Ag2HfO6W (space group No. 146); HSE; E_f: -1.98 eV/atom